DFT results

DFT-PBEsol run on Eu2O2Se [P-3m1], uniaxially strained by -1% along [11-20] finished: lowest optical phonon at the zone centre (negative if imaginary) = 97.34 cm⁻¹
PET-OMAD-S (machine-learned potential) run on VTiSiC3 [P3m1] (remark: without LO-TO splitting) finished: highest zone-center phonon frequency = 779 cm⁻¹